DFT results

crystal; case; method; remark; adsorbed-product state energy with respect to the isolated reactants [eV]
a-HfO2 with a surface OH coverage of 6.7 per nm²; "reaction [C6H6N]* + Hf(NO3)4 → NO3* + [C6H6N]Hf(NO3)3 at a full inhibitor layer of aniline (bound by aniline + OH* → C6H6N* + H2O; 4.2 per nm²), less one molecule per cell,, simulation cell cross-section 1.19 nm²"; rev-vdW-DF2//r2SCAN+rVV10; "not checked against measurements; in the adsorbed product the ligand only bridges to the surface; one patch of a glass that a learned potential made"; -0.30